Computed values

Compound; Case; Theory; Remark; Result
a-SiO₂ with an OH site density of 4.1 sites/nm²; "reaction O-H* + Ru(acac)3 → O-Ru(acac)2* + Hacac (Ru(acac)3 = tris(acetylacetonato)ruthenium) at a full inhibitor layer of (dimethylamino)trimethylsilane (bound by SiMe3(NMe2) + H* → SiC3H9* + C2H7N; 2.8 per nm²), less one molecule per cell,, 1.45 nm² cell, gas at 10 Pa"; transition-state theory on HSE06-D3(BJ)//r²SCAN+rVV10; "not checked against measurements; crowded by its periodic images; from a constrained structure, not a true saddle; one patch of a glass that a learned potential made; the slab has a lower form; the top may be a constrained point on the way into the layer; with estimated vibrations"; "Arrhenius activation energy of the reaction from the adsorbed state (250 °C) 2.07 eV; log10 of the rate constant of the reaction from the adsorbed state in s⁻¹ (250 °C) -9.4"
AlN(0001) with every outermost Al atom capped, 75% by NH₂ and 25% by NH₃; reaction NH2* + BuSH → SBu* + NH3 (BuSH = butanethiol), 1.00 nm² cell, gas at 10 Pa; transition-state theory on HSE06-D3(BJ)//r²SCAN+rVV10; "r2SCAN+rVV10 missed its lab check on sticking probabilities; the polar slab has an unscreened field; the saddle may be that of another motion"; "Arrhenius activation energy of the reaction from the adsorbed state (250 °C) 2.05 eV; log10 of the rate constant of the reaction from the adsorbed state in s⁻¹ (250 °C) -6.8; log10 of the reverse rate constant in s⁻¹ (250 °C) -4.9; log10 of the reaction probability per collision (250 °C) -19.4"
a-WO₃ with 4.1 OH/nm² (W native oxide model); reaction O-H* + Ru(cymene)(chd) → O-Ru(chd)(cymene·H)* (Ru(cymene)(chd) = (1,3-cyclohexadiene)(p-cymene)ruthenium), 1.46 nm² cell, gas at 10 Pa; transition-state theory on rev-vdW-DF2//r²SCAN+rVV10; "this method missed its lab check on sticking probabilities; a lower path may exist; an electron probably moves on adsorption; one patch of a glass that a learned potential made; the adsorbed molecule is an ion"; "Arrhenius activation energy of the reaction from the adsorbed state (250 °C) 1.71 eV; log10 of the rate constant of the reaction from the adsorbed state in s⁻¹ (250 °C) -3.0; log10 of the forward rate per site in s⁻¹, ignoring the reverse reaction (250 °C) -8.9"
amorphous Si3N4 with 4.3 NH2 and 4.3 NH per nm²; "reaction N-H* + Ru(EtCp)2 → N-Ru(EtCp)* + EtCpH (Ru(EtCp)2 = bis(ethylcyclopentadienyl)ruthenium) at a full inhibitor layer of butylamine (bound by BuNH2 → C4H11N*; 1.7 per nm²), less one molecule per cell,, 1.16 nm² cell, gas at 10 Pa"; transition-state theory on rev-vdW-DF2//r²SCAN+rVV10; "not checked against measurements; an unconfirmed saddle; its edge-sharing tetrahedra may be unusually reactive; one patch of a glass that a learned potential made; the slab has a lower form; with estimated vibrations"; "Arrhenius activation energy of the reaction from the adsorbed state (250 °C) 2.48 eV; log10 of the rate constant of the reaction from the adsorbed state in s⁻¹ (250 °C) -11.0; log10 of the reverse rate constant in s⁻¹ (250 °C) 11.7; log10 of the reaction probability per collision (250 °C) -21.3"
a-Al₂O₃ with an OH site density of 7.2 sites/nm²; "reaction O-H* + MoO2Cl2 → O-MoO2Cl* + HCl at a full inhibitor layer of hexamethyldisilazane (bound by SiMe3(NHSiMe3) + H* → SiC3H9* + SiC3H11N; 2.7 per nm²), 1.11 nm² cell, gas at 10 Pa"; transition-state theory on ωB97M-V//r²SCAN+rVV10; "not checked against measurements; from a constrained structure, not a true saddle; one patch of a glass that a learned potential made; the products lie above the transition state; the slab has a lower form; with estimated vibrations"; "Arrhenius activation energy of the reaction from the adsorbed state (400 °C) 0.64 eV; log10 of the rate constant of the reaction from the adsorbed state in s⁻¹ (400 °C) 8.4; log10 of the reaction probability per collision (400 °C) -5.3"
a-TiO₂ with an OH site density of 4.1 sites/nm²; "reaction O-H* + TiCl4 → O-TiCl3* + HCl at a full inhibitor layer of aniline (bound by aniline + OH* → C6H6N* + H2O; 2.7 per nm²), less one molecule per cell,, 1.46 nm² cell, gas at 10 Pa"; transition-state theory on rev-vdW-DF2//r²SCAN+rVV10; "not checked against measurements; one patch of a glass that a learned potential made; with estimated vibrations"; "Arrhenius activation energy of the reaction from the adsorbed state (250 °C) 0.83 eV; log10 of the rate constant of the reaction from the adsorbed state in s⁻¹ (250 °C) 5.1; log10 of the reverse rate constant in s⁻¹ (250 °C) 11.5; Arrhenius activation energy of desorption of the gaseous product (250 °C) 0.25 eV; log10 of the rate constant of desorption of the gaseous product in s⁻¹ (250 °C) 12.8; log10 of the reaction probability per collision (250 °C) 0.0"
bare C54-TiSi2(001); "reaction hexyne → C6H9* + H* (by C-H scission; hexyne = 3-hexyne), 1.57 nm² cell, gas at 10 Pa"; transition-state theory on r²SCAN+rVV10; "this method missed its lab check on sticking probabilities; the adsorbed molecule has a nearly broken bond; the slab has a lower form"; "Arrhenius activation energy of the reaction from the adsorbed state (250 °C) 0.57 eV; log10 of the prefactor of the reaction from the adsorbed state in s⁻¹ (250 °C) 13.0; log10 of the rate constant of the reaction from the adsorbed state in s⁻¹ (250 °C) 7.5"
clean Mo(110); "reaction SiH3(NiPr2) → SiH2(NiPr2)* + H* (SiH3(NiPr2) = (diisopropylamino)silane) at a full inhibitor layer of aniline (bound by aniline → C6H6N* + ½ H2; 2.6 per nm²), 1.54 nm² cell, gas at 10 Pa"; transition-state theory on optB88-vdW//r²SCAN+rVV10; "not checked against measurements; with estimated vibrations"; "Arrhenius activation energy of the reaction from the adsorbed state (250 °C) 1.43 eV; log10 of the rate constant of the reaction from the adsorbed state in s⁻¹ (250 °C) -1.8; log10 of the reaction probability per collision (250 °C) -13.5"
hydroxylated monoclinic ZrO2(-111), with 4.5 bridging OH per nm², carrying the product of O-H* + Ru(tmm)(CO)3 → O-Ru(CO)3(tmm·H)*; reaction Ru(CO)3(tmm·H)* + H2 → Ru(CO)2(tmm·H)(H2)* + CO, 1.33 nm² cell, gas at 10 Pa; transition-state theory on rev-vdW-DF2//r²SCAN+rVV10; "not checked against measurements; a lower path may exist; the ligand could probably leave far faster unaided"; "Arrhenius activation energy of the reaction from the adsorbed state (250 °C) 0.96 eV; log10 of the rate constant of the reaction from the adsorbed state in s⁻¹ (250 °C) 5.0; log10 of the reverse rate constant in s⁻¹ (250 °C) 13.0; log10 of the reaction probability per collision (250 °C) -9.4"
clean Ru(0001); "reaction Ru(cymene)(chd) → C16H21Ru* + H* (by C-H scission; Ru(cymene)(chd) = (1,3-cyclohexadiene)(p-cymene)ruthenium) at a full inhibitor layer of bis(dimethylamino)dimethylsilane (bound by SiMe2(NMe2)2 → SiC6H17N2* + ½ H2; 1.9 per nm²), 1.57 nm² cell, gas at 10 Pa"; transition-state theory on optB88-vdW//r²SCAN+rVV10; "not checked against measurements; an unconfirmed saddle; the inhibitors move aside, over an unknown barrier; with estimated vibrations"; "Arrhenius activation energy of the reaction from the adsorbed state (250 °C) 1.97 eV; log10 of the rate constant of the reaction from the adsorbed state in s⁻¹ (250 °C) -6.7; log10 of the reverse rate constant in s⁻¹ (250 °C) 8.5; log10 of the reaction probability per collision (250 °C) -17.5"
H-terminated Si₀.₅Ge₀.₅(100)-(2×1) (one H per dimer atom); reaction Ge-H* + Hf(NMe2)4 → Ge-Hf(NMe2)3* + HNMe2 (Hf(NMe2)4 = tetrakis(dimethylamido)hafnium), 1.22 nm² cell, gas at 10 Pa; transition-state theory on ωB97M-V//r²SCAN+rVV10; "r2SCAN+rVV10 missed its lab check on sticking probabilities; one random arrangement of the alloy"; "Arrhenius activation energy of the reaction from the adsorbed state (250 °C) 0.55 eV; log10 of the rate constant of the reaction from the adsorbed state in s⁻¹ (250 °C) 7.3; log10 of the reverse rate constant in s⁻¹ (250 °C) 7.6; log10 of the reaction probability per collision (250 °C) -4.8"
a-HfO₂ with an OH site density of 6.7 sites/nm²; "reaction O-H* + Ru(EtCp)2 → O-Ru(EtCp)* + EtCpH (Ru(EtCp)2 = bis(ethylcyclopentadienyl)ruthenium) at a full inhibitor layer of (dimethylamino)trimethylsilane (bound by SiMe3(NMe2) + H* → SiC3H9* + C2H7N; 2.5 per nm²), less one molecule per cell,, 1.19 nm² cell, gas at 10 Pa"; transition-state theory on HSE06-D3(BJ)//r²SCAN+rVV10; "not checked against measurements; from a constrained structure, not a true saddle; one patch of a glass that a learned potential made; with estimated vibrations"; "Arrhenius activation energy of the reaction from the adsorbed state (250 °C) 2.66 eV; log10 of the rate constant of the reaction from the adsorbed state in s⁻¹ (250 °C) -13.1; log10 of the reverse rate constant in s⁻¹ (250 °C) 8.4; log10 of the reaction probability per collision (250 °C) -20.4"
clean Cu(111); "reaction HfCpCl3 → Hf(C5H5)Cl2* + Cl* (HfCpCl3 = trichloro(cyclopentadienyl)hafnium) at a full inhibitor layer of acetylacetone (enol) (bound by Hacac → C5H7O2* + ½ H2; 2.7 per nm²), less one molecule per cell,, 1.48 nm² cell, gas at 10 Pa"; transition-state theory on r²SCAN+rVV10; "not checked against measurements; the inhibitors move aside, over an unknown barrier; with estimated vibrations"; "Arrhenius activation energy of the reaction from the adsorbed state (250 °C) 0.10 eV; log10 of the prefactor of the reaction from the adsorbed state in s⁻¹ (250 °C) 13.1; log10 of the rate constant of the reaction from the adsorbed state in s⁻¹ (250 °C) 12.1; log10 of the reverse rate constant in s⁻¹ (250 °C) 10.7; log10 of the forward rate per site in s⁻¹, ignoring the reverse reaction (250 °C) 4.1"
amorphous Ta2O5 with 4.7 OH per nm²; "reaction O-H* + HfCl4 → O-HfCl3* + HCl at a full inhibitor layer of butanethiol (bound by BuSH + OH* → C4H9S* + H2O; 3.1 per nm²), less one molecule per cell,, 1.27 nm² cell, gas at 10 Pa"; transition-state theory on ωB97M-V//r²SCAN+rVV10; "not checked against measurements; an unconfirmed saddle; one patch of a glass that a learned potential made; the slab has a lower form; with estimated vibrations"; "Arrhenius activation energy of the reaction from the adsorbed state (250 °C) 0.87 eV; log10 of the rate constant of the reaction from the adsorbed state in s⁻¹ (250 °C) 4.8; log10 of the reverse rate constant in s⁻¹ (250 °C) 12.5; log10 of the reaction probability per collision (250 °C) 0.0"
Cu₂O(100) surface bearing 5.6 bridging OH groups per nm², representing the native oxide of copper; "reaction Ru(tmm)(CO)3 → Ru(tmm)(CO)2* + CO (Ru(tmm)(CO)3 = tricarbonyl(trimethylenemethane)ruthenium) at a full inhibitor layer of ethanol (bound by EtOH + OH* → C2H5O* + H2O; 5.6 per nm²), less one molecule per cell,, 1.43 nm² cell, gas at 10 Pa"; transition-state theory on optB88-vdW//r²SCAN+rVV10; "not checked against measurements; with estimated vibrations"; "Arrhenius activation energy of the reaction from the adsorbed state (250 °C) 2.56 eV; log10 of the rate constant of the reaction from the adsorbed state in s⁻¹ (250 °C) -12.3; log10 of the reverse rate constant in s⁻¹ (250 °C) 0.7; Arrhenius activation energy of desorption of the gaseous product (250 °C) 1.06 eV; log10 of the rate constant of desorption of the gaseous product in s⁻¹ (250 °C) 5.6; log10 of the reaction probability per collision (250 °C) -23.4"
clean TiN(100); "reaction [C2H5S]* + Ru(tmm)(CO)3 → [C2H5S]Ru(tmm)(CO)2* + CO (Ru(tmm)(CO)3 = tricarbonyl(trimethylenemethane)ruthenium) at a full inhibitor layer of ethanethiol (bound by EtSH → C2H5S* + ½ H2; 5.0 per nm²), 1.78 nm² cell, gas at 10 Pa"; transition-state theory on optB88-vdW//r²SCAN+rVV10; "not checked against measurements; an unconfirmed saddle; its electronic state is in doubt; other bonds change too; with estimated vibrations"; "Arrhenius activation energy of the reaction from the adsorbed state (250 °C) 1.97 eV; log10 of the rate constant of the reaction from the adsorbed state in s⁻¹ (250 °C) -7.7"